Simulation summary

| crystal | space group | case | theory | remark | result | measured |
|---|---|---|---|---|---|---|
| BeHgS2 | R3m | - | DFT-PBEsol | - | theoretical density 5.896 g/cm^3; mean nearest-neighbour (NN) spacing 2.193 angstrom; a-axis lattice constant 3.732 angstrom; c lattice constant 19.18 angstrom; ⟨d⟩ from the Be site to its 4 NNs 2.188 angstrom | - |
| NiTa6As2 | P-62m | - | DFT-PBEsol | - | theoretical density 14.80 g/cm^3; mean nearest-neighbour (NN) spacing 2.590 angstrom; a-axis lattice constant 6.949 angstrom; c lattice constant 3.473 angstrom; Ta-site bond distance averaged over the first neighbor shell 2.867 angstrom | - |
| PtFeBa2O6 | Fm-3m | biaxial ε∥ = +1.6%, (110) plane | DFT-r2SCAN | - | theoretical density 7.755 g/cm^3; mean nearest-neighbour (NN) spacing 2.177 angstrom; smallest first-neighbour distance of oxygen 2.016 angstrom; longest O–neighbour distance in the first coordination sphere 2.065 angstrom; strain perpendicular to the (110) plane -1.151 % | - |
| Hf6ZrTiAs2 | P4/mmm | - | DFT-r2SCAN | - | theoretical density 9.408 g/cm^3; mean nearest-neighbour (NN) spacing 2.664 angstrom; a-axis lattice constant 4.865 angstrom; c lattice constant 10.14 angstrom; ⟨d⟩ from the As site to its 6 NNs 2.535 angstrom | - |
| TlLa2NaS4 | P2/m | - | DFT-HSE06 | - | theoretical density 4.714 g/cm^3; mean nearest-neighbour (NN) spacing 2.958 angstrom; a-axis lattice constant 7.375 angstrom; b-axis lattice constant 4.254 angstrom; c lattice constant 7.533 angstrom; β (conventional cell) 109.2 ° | - |
| CdSe | P3_121 | - | DFT-PBEsol | doubtful | theoretical density 6.352 g/cm^3; mean nearest-neighbour (NN) spacing 2.653 angstrom; a-axis lattice constant 4.213 angstrom | CdSe (P63mc): density = 5.74 g/cm³ (300 K) |
| GaPdIrFe | F-43m | - | DFT-r2SCAN | - | theoretical density 12.66 g/cm^3; mean nearest-neighbour (NN) spacing 2.624 angstrom; a-axis lattice constant 6.060 angstrom; ⟨d⟩ from the Pd site to its 8 NNs 2.624 angstrom | - |
| Al4SnSiS2 | I-4 | - | DFT-HSE06 | - | theoretical density 2.865 g/cm^3; mean nearest-neighbour (NN) spacing 2.444 angstrom; a-axis lattice constant 5.669 angstrom; c lattice constant 11.50 angstrom; ⟨d⟩ from the S site to its 4 NNs 2.431 angstrom | - |
| Pt3Ni3Cd2 | Pmmm | - | DFT-r2SCAN | - | theoretical density 14.10 g/cm^3; mean nearest-neighbour (NN) spacing 2.698 angstrom; a-axis lattice constant 3.845 angstrom; b-axis lattice constant 3.941 angstrom; c lattice constant 7.662 angstrom; ⟨d⟩ from the Cd site to its 12 NNs 2.739 angstrom | - |
| Au3PdCsC6N6 | P312 | - | DFT-r2SCAN | - | theoretical density 4.565 g/cm^3; mean nearest-neighbour (NN) spacing 1.490 angstrom; a-axis lattice constant 7.411 angstrom; c lattice constant 7.543 angstrom; ⟨d⟩ from the Cs site to its 6 NNs 3.226 angstrom | - |
| Mn3CoFe4 | P4/mmm | - | DFT-PBEsol | doubtful | theoretical density 8.963 g/cm^3; mean nearest-neighbour (NN) spacing 2.437 angstrom; a-axis lattice constant 2.440 angstrom; c lattice constant 13.91 angstrom; ⟨d⟩ from the Mn site to its 12 NNs 2.446 angstrom | - |
| CuTePSe | R3m | - | DFT-HSE06 | - | theoretical density 5.146 g/cm^3; mean nearest-neighbour (NN) spacing 2.451 angstrom; a-axis lattice constant 4.344 angstrom; c lattice constant 17.84 angstrom; ⟨d⟩ from the P site to its 4 NNs 2.518 angstrom | - |
| ordered In0.75Al0.25As | Pm | P1 chemical order, 42% hetero-pairs | DFT-r2SCAN | - | theoretical density 5.169 g/cm^3; mean nearest-neighbour (NN) spacing 2.550 angstrom; a-axis lattice constant 6.957 angstrom; b-axis lattice constant 4.228 angstrom; c lattice constant 7.331 angstrom; β (conventional cell) 90.04 ° | - |
| WCo5 | Cmmm | - | DFT-r2SCAN | - | theoretical density 11.73 g/cm^3; mean nearest-neighbour (NN) spacing 2.464 angstrom; a-axis lattice constant 3.522 angstrom; b-axis lattice constant 10.84 angstrom; c lattice constant 3.548 angstrom; ⟨d⟩ from the W site to its 12 NNs 2.544 angstrom | - |
| FeCo7 | Cmmm | - | DFT-r2SCAN | - | theoretical density 8.894 g/cm^3; mean nearest-neighbour (NN) spacing 2.463 angstrom; a-axis lattice constant 4.970 angstrom; b-axis lattice constant 9.960 angstrom; c lattice constant 3.533 angstrom; minimum Co–neighbor distance d_min 2.459 angstrom | - |
| Ta3NaLi2O9 | P-3m1 | - | DFT-PBEsol | - | theoretical density 6.516 g/cm^3; mean nearest-neighbour (NN) spacing 2.041 angstrom; a-axis lattice constant 5.544 angstrom; c lattice constant 6.929 angstrom; ⟨d⟩ from the Li site to its 12 NNs 2.752 angstrom | - |
| Ga2Sr4C | I4_1/amd | - | DFT-r2SCAN | - | theoretical density 3.929 g/cm^3; mean nearest-neighbour (NN) spacing 2.795 angstrom; a-axis lattice constant 5.200 angstrom; c lattice constant 31.38 angstrom; ⟨d⟩ from the Ga site to its 12 NNs 3.652 angstrom | - |
| Cu7Co2 | P-31m | - | DFT-r2SCAN | - | theoretical density 9.181 g/cm^3; mean nearest-neighbour (NN) spacing 2.500 angstrom; a-axis lattice constant 4.334 angstrom; c lattice constant 6.255 angstrom; ⟨d⟩ from the Co site to its 12 NNs 2.519 angstrom | - |
| In4AgCuNi6 | I4/mmm | - | DFT-r2SCAN | - | theoretical density 9.600 g/cm^3; mean nearest-neighbour (NN) spacing 2.624 angstrom; a-axis lattice constant 4.433 angstrom; ⟨d⟩ from the In site to its 8 NNs 2.673 angstrom | - |
| Fe4CoMn4 | I4/mmm | - | DFT-r2SCAN | - | theoretical density 9.132 g/cm^3; mean nearest-neighbour (NN) spacing 2.419 angstrom; a-axis lattice constant 7.295 angstrom; c lattice constant 3.431 angstrom; ⟨d⟩ from the Co site to its 12 NNs 2.424 angstrom | - |
| Cu3SrGe4O12 | Im-3 | biaxial ε∥ = +2%, (001) plane | DFT-r2SCAN | - | theoretical density 6.390 g/cm^3; mean nearest-neighbour (NN) spacing 1.968 angstrom; smallest first-neighbour distance of strontium 2.591 angstrom; longest Sr–neighbour distance in the first coordination sphere 2.635 angstrom; strain perpendicular to the (001) plane -1.188 % | - |
| ordered NaTa0.75Nb0.25O3 | Im-3m | - | DFT-HSE06 | - | theoretical density 6.250 g/cm^3; mean nearest-neighbour (NN) spacing 2.131 angstrom; a-axis lattice constant 7.877 angstrom; ⟨d⟩ from the Na site to its 12 NNs 2.785 angstrom | - |
| NaLi2Ba3SbBi2 | Cm | - | DFT-PBEsol | - | theoretical density 5.511 g/cm^3; mean nearest-neighbour (NN) spacing 3.258 angstrom; a-axis lattice constant 16.42 angstrom; b-axis lattice constant 10.02 angstrom; c lattice constant 8.323 angstrom; β (conventional cell) 119.5 ° | - |
| Al6MnLa | P4/mmm | antiferromagnetic order between adjacent (100) planes | DFT-r2SCAN | - | theoretical density 3.765 g/cm^3; mean nearest-neighbour (NN) spacing 2.646 angstrom | - |
| Co2MoTi3 | P-3m1 | - | DFT-r2SCAN | - | theoretical density 7.184 g/cm^3; mean nearest-neighbour (NN) spacing 2.572 angstrom; a-axis lattice constant 4.268 angstrom; c lattice constant 5.237 angstrom; ⟨d⟩ from the Co site to its 14 NNs 2.782 angstrom | - |
| Hg6Se4TeS | C222 | - | DFT-r2SCAN | - | theoretical density 7.752 g/cm^3; mean nearest-neighbour (NN) spacing 2.648 angstrom; a-axis lattice constant 6.217 angstrom; b-axis lattice constant 18.59 angstrom; c lattice constant 6.226 angstrom; ⟨d⟩ from the Hg site to its 4 NNs 2.693 angstrom | - |
| CoCuLuP2 | I-4m2 | - | DFT-PBEsol | - | theoretical density 8.869 g/cm^3; mean nearest-neighbour (NN) spacing 2.382 angstrom; a-axis lattice constant 3.767 angstrom; c lattice constant 9.482 angstrom; ⟨d⟩ from the Lu site to its 16 NNs 2.961 angstrom | - |
| Pt3AuY2 | P4mm | - | DFT-PBEsol | - | theoretical density 13.94 g/cm^3; mean nearest-neighbour (NN) spacing 2.895 angstrom; a-axis lattice constant 3.590 angstrom; c lattice constant 8.874 angstrom; ⟨d⟩ from the Pt site to its 10 NNs 2.938 angstrom | - |
| SrCa3Co2Ag2N2 | Fmmm | - | DFT-r2SCAN | - | theoretical density 5.055 g/cm^3; mean nearest-neighbour (NN) spacing 2.356 angstrom; a-axis lattice constant 7.031 angstrom; b-axis lattice constant 10.23 angstrom; c lattice constant 10.40 angstrom; ⟨d⟩ from the Co site to its 2 NNs 1.759 angstrom | - |
| Bi3O4I | P4/mmm | - | DFT-r2SCAN | - | theoretical density 8.782 g/cm^3; mean nearest-neighbour (NN) spacing 2.460 angstrom; a-axis lattice constant 3.984 angstrom; c lattice constant 9.741 angstrom; ⟨d⟩ from the I site to its 20 NNs 3.835 angstrom | - |
| Ga2PtMn | P4/mmm | - | DFT-PBEsol | not the ground state | theoretical density 11.79 g/cm^3; mean nearest-neighbour (NN) spacing 2.619 angstrom; a-axis lattice constant 2.788 angstrom; c lattice constant 7.059 angstrom; ⟨d⟩ from the Pt site to its 12 NNs 2.731 angstrom | - |
| MoCr4 | R-3m | - | DFT-r2SCAN | - | theoretical density 8.236 g/cm^3; mean nearest-neighbour (NN) spacing 2.489 angstrom; a-axis lattice constant 4.109 angstrom; c lattice constant 12.57 angstrom; ⟨d⟩ from the Cr site to its 14 NNs 2.682 angstrom | - |